Calculations on 3-hexyne adsorbed on bare C54-TiSi2(001) (1.57 nm² cell) with optB88-vdW//r2SCAN+rVV10 (remark: not checked against measurements; the adsorbed molecule has a nearly broken bond; the slab has a lower form) yield a molecular adsorption energy (negative if bound) of -2.72 eV.
With HSE06 ΔSCF on r2SCAN+rVV10 geometries, we obtain for a Si atom (in Cl3Si; bonded to 3 Cl, and to O of the surface) of reacted SiCl4 (split into Cl3Si (on O) and Cl (on Si)) on dried non-crystalline SiO2 with strained, surface-exposed Si and free OH at an areal density of 1.4 nm⁻² (0.69 nm⁻² coverage) (remark: its lab check passed, but had no case like this; one small patch, and a learned potential made the glass; the surface is metastable, as it has a lower form; other products may be lower) a core-level Si 2p3/2 binding energy (from the vacuum level of the adsorbate-free surface, calibrated to one measured line) of 109.53 eV and a core-level Si 2p3/2 binding-energy shift (relative to the substrate's own line) of 0.68 eV.
With rev-vdW-DF2, we obtain for AlH2Cl(ads) on Al3Ta(110) with Al termination a zero-point energy change on adsorption of 0.07 eV, a net Bader charge on the adsorbate of -0.94 e, a work function change on adsorption (one adsorbate per 1.4 nm²) of 0.45 eV and a highest harmonic wavenumber of the adsorbate of 1309 cm-1.
With one-shot HSE06 on r2SCAN+rVV10 orbitals and geometries, we obtain for an unsupported (110) nanosheet comprising 3 cationic layers of m-HfO2 (P21/c) (clean slab) (remark: this method missed its lab check; it may have no barrier to the lower form; only metastable; the k-mesh can miss a band edge) an ionisation energy (from the bulk band edge, face with the higher vacuum level) of 6.86 eV and an ionisation energy (from the bulk band edge, face with the lower vacuum level) of 6.75 eV.
Calculations on Mg solute at the Σ7(21-30)[0001] STGB in hcp Ru (1 solute atom per 0.61 nm²) with DFT (PBEsol) (remark: only its sign in r2SCAN was checked against measurements; the host has moments that may be an artifact) yield a Rice-Wang change in the work of separation per solute atom (negative if embrittling) (solute left where the cleavage finds it) of -0.44 eV.
Calculations on N on C's site next to a vacancy of Si in 4H-SiC (P63mc) (4H polytype, charge -1, spin 1, on the hexagonal site of C and the quasi-cubic site of Si, about Cs symmetry) with HSE06 hybrid DFT (remark: such values missed their lab check; not corrected for spin contamination) yield a zero-field splitting D (spin-spin part only) of 1909 MHz and a size of the zero-field splitting E (spin-spin part only) of 217 MHz.
Calculations on the neutral complex [InF2(OH)(H2O)3] in water (octahedral, spin multiplicity 1) with B3LYP-D4/C-PCM with no outer waters yield a shortest bond length from In to F of 2.054 Å, a longest bond length from In to F of 2.074 Å, a bond length from In to hydroxide of 2.069 Å, a shortest bond length from In to water of 2.304 Å and a longest bond length from In to water of 2.326 Å.
Calculations on the reaction Cl* + H* → HCl(g) (recombinative desorption) at the two atoms of one dimer (C-Cl and C-H) on otherwise H-covered diamond(001)-2×1 (1.01 nm² supercell) with rev-vdW-DF2//r2SCAN+rVV10 (remark: r2SCAN+rVV10 missed its lab check on barriers; the products lie above the transition state; the saddle covers only part of the step) yield an activation barrier of 2.54 eV and an overall barrier (largest rise from any state to a later one, desorption included) of 3.03 eV.
Calculations on SiCl(CH3)3 + AlH3 → SiHCl(CH3)2 + AlH2(CH3) (gas-phase ligand exchange) with r2SCAN-D4//ωB97X-D3(BJ) (remark: not checked against measurements) yield an activation enthalpy at 298 K (from separated reactants, singlet path) of 76.7 kJ/mol.
With r2SCAN+rVV10 + transition-state theory with a kT/h prefactor, we obtain for oxygen vacancy (V_O) close to the interface between amorphous HfO2 and amorphous In3GaZn2O8 (1.2 Å into the amorphous In3GaZn2O8 from interface 1, total charge 0, reaction: the O vacancy + H2 → 2 H on its cations) (remark: one path at one site in one model; not checked against measurements) a log10 of the zero-point-corrected forward rate per second (at 125 °C) of -1.6, a log10 of the zero-point-corrected forward rate per second (at 400 °C) of 4.5, a log10 of the zero-point-corrected reverse rate per second (at 125 °C) of -6.8 and a log10 of the zero-point-corrected reverse rate per second (at 400 °C) of 1.5.
With ωB97X-D3(BJ), we obtain for gaseous YH2(OH)⁻ (doublet, anion of: dihydrido(hydroxo)yttrium) a Y-H distance (center to ligand) of 2.061 Å, a Y-O distance of 2.035 Å, a H-Y-H angle of 108 degrees and a H-Y-O angle of 109 degrees.
With HSE06 hybrid DFT, we obtain for rhenium replacing tin in rutile SnO$_2$ (P4$_2$/mnm) (with the pure elements as reservoirs) (remark: a hybrid suits this metal reservoir poorly; not checked against measurements) a formation energy with Fermi level in mid gap of -0.25 eV, a most stable charge with Fermi level in mid gap of 2 e, a formation energy with Fermi level at valence band top (charge +3) of -3.44 eV, a formation energy with Fermi level at valence band top (charge +2) of -3.12 eV, a formation energy with Fermi level at valence band top (charge +1) of -1.35 eV and a formation energy with Fermi level at valence band top (charge 0) of 1.12 eV.
Calculations on the reaction HF + B(OH)2(NHSiH3) → SiH3(NH2) + BF(OH)2 in aqueous solution (undissociated species, c = 1 mol/L, pure H2O as implicit solvent only) with ωB97M-V/SMD//B3LYP-D4 (remark: ωB97M-V favors borates' fluorination far too much, to judge by measurements; the continuum hydrates HF too weakly) yield a Gibbs energy of reaction at 25 °C of -40.6 kJ/mol and an electronic energy of reaction of -33.0 kJ/mol.
Calculations on an isolated pair of neutral P and Sb atoms (lowest electronic state found, spin-unrestricted) with scalar-relativistic r2SCAN yield an expectation value of S² (0.7 Å apart) of 0.00, an expectation value of S² (0.8 Å apart) of 0.00, an expectation value of S² (0.9 Å apart) of 0.00, an expectation value of S² (1 Å apart) of 0.00, an expectation value of S² (1.1 Å apart) of 0.00 and an expectation value of S² (1.2 Å apart) of 0.00.
With CCSD(T)//PBE0-D3(BJ), we obtain for the gas-phase reaction TeH(OEt) → TeH + OEt (remark: not checked against measurements; spin-orbit coupling is treated only roughly) a bond dissociation enthalpy at 298 K of 206.5 kJ/mol.
With r2SCAN meta-GGA, we obtain for C on N's site next to Si on Al's site in wurtzite AlN (P63mc) (in its lowest form at each charge) (remark: not checked against measurements) a lowest principal value of the elastic dipole (positive if it expands the crystal) (charge +1, Fermi level at the valence band top) of -1.8 eV, a middle principal value of the elastic dipole (positive if it expands the crystal) (charge +1, Fermi level at the valence band top) of -1.2 eV and a highest principal value of the elastic dipole (positive if it expands the crystal) (charge +1, Fermi level at the valence band top) of 4.6 eV.
With ωB97X-D3(BJ), we obtain for the gas-phase reaction MoF6 + cyclo[NHSiH2NHSiH2] → Mo(NHSiH2NHSiH2F)F5 (second reactant: a molecular model of a silazane ring of two Si; surface modeled: silicon nitride) (remark: a structure keeps a stray imaginary mode) a Si-N distance (reacting bond in the second reactant) of 1.73 Å, a Si-N Mayer bond order (reacting bond in the second reactant) of 1.05 and a Hirshfeld charge on the Si at the reaction site in the second reactant of 0.42 e.
With DFT (PBEsol), we obtain for an O vacancy in a sandwich of monoclinic ZrO2(010) between TiN(001) electrodes (interface 2, 2.0 Å from the electrode's outermost plane, site bonded to 1 Ti and 2 Zr, 9.2×10¹³ /cm²) (remark: one site in one model; includes a wider rearrangement of the stack; not checked against measurements) a formation energy at the electrode's Fermi level (against O2 molecules) of 5.28 eV, a scavenging energy to move this site's O into the electrode (negative if favourable) (on an inner site of the electrode's N in its middle plane, which is pushed towards the interface or into it) of 6.62 eV, a scavenging energy to move this site's O into the electrode (negative if favourable) (in a vacancy of N that the electrode already has) of 1.03 eV and an energy to move this site's O to the nearer interface (negative if favourable) of 0.05 eV.
With HSE06 hybrid DFT, we obtain for an Er_{W} center in 2H-WS2 (P6_3/mmc) a distance from the Er atom to its nearest neighbour, S (charge -1) of 2.55 Å, a displacement of the Er atom from the lattice site (charge -1) of 0.01 Å, a distance from the Er atom to its nearest neighbour, S (charge -2) of 2.55 Å, a displacement of the Er atom from the lattice site (charge -2) of 0.01 Å, a distance from the Er atom to its nearest neighbour, S (charge -3) of 2.55 Å and a displacement of the Er atom from the lattice site (charge -3) of 0.01 Å.
With HSE06 + transition-state theory with a kT/h prefactor, we obtain for a Si dangling bond back-bonded to three O atoms near the interface of SiO2 on Si0.5Ge0.5(001) strained to Si (3.6 Å into the amorphous SiO2 from interface 2, total charge 0, reaction: Si• + H2O → Si-OH + H) (remark: one path at one site in one model; an end point may not be fully relaxed; more than one step, with one saddle converged; the path dips below its end; not checked against measurements) a log10 of the zero-point-corrected reverse rate per second (at 125 °C) of 2.6 and a log10 of the zero-point-corrected reverse rate per second (at 400 °C) of 7.1.
With transition-state theory on rev-vdW-DF2//r2SCAN+rVV10, we obtain for the reaction O-H* + HfCp(NMe2)3 → O-Hf(C5H5)(NMe2)2* + HNMe2 (HfCp(NMe2)3 = (cyclopentadienyl)tris(dimethylamido)hafnium) on Cu2O(100) with 5.6 bridging OH per nm² (a model of copper's native oxide) (1.43 nm² cell, gas at 10 Pa) (remark: this method missed its lab check on sticking probabilities) a Arrhenius activation energy of the reaction from the adsorbed state (250 °C) of 0.18 eV, a log10 of the rate constant of the reaction from the adsorbed state in s⁻¹ (250 °C) of 9.9, a log10 of the reverse rate constant in s⁻¹ (250 °C) of 7.2 and a log10 of the reaction probability per collision (250 °C) of -1.4.
With r2SCAN meta-GGA, we obtain for Si impurity at the Σ9 (114)[1-10] symmetric tilt grain boundary in face-centered cubic Ir (solute swapped for an Ir atom 3.4 Å from the plane of the boundary, one per 1.25 nm² of boundary area) (remark: this method missed its lab check) a segregation energy from a substitutional site in bulk Ir (negative if bound) of -0.54 eV.
Calculations on AB-type thermal ALD of CoAl (A = Co(acac)3, B = Al(CH3)3) on mixed Al/Co-terminated CoAl(110) (doses: 10 Pa for 2 s then 100 Pa for 10 s, with 5 s purges, acac: acetylacetonate) with a mean-field microkinetic model on RPBE//rev-vdW-DF2 (worse than guessing on published processes) (remark: this model missed its lab check; the model has no sink for the precursor's carbon, so any that stays limits growth; no growth of CoAl, with solid C favoured; that may be false, as this functional puts deposition too far uphill) yield a net Al growth per cycle (100 °C) of 0.00 atoms/nm², a net Co growth per cycle (100 °C) of 0.00 atoms/nm², a net Al growth per cycle (200 °C) of 0.00 atoms/nm², a net Co growth per cycle (200 °C) of 0.00 atoms/nm², a net Al growth per cycle (300 °C) of 0.00 atoms/nm² and a net Co growth per cycle (300 °C) of 0.00 atoms/nm².
Calculations on a near-interface dangling-bond defect on a Si atom bonded to three other Si atoms, in HfO2/SiO2 on (001) silicon (0.6 Å into the Si from interface 4, the lower (001) face of Si against SiO2, total charge 0, reaction: Si• + NH3 → Si-NH2 + H) with LC-ωPBE (remark: one path at one site in one model; the bonds that change differ from those named; the released atom ends up bonded, not free; the products have a lower arrangement; not checked against measurements) yield an energy of the final state relative to the neutral dangling bond alone and NH3 in the gas of 1.16 eV.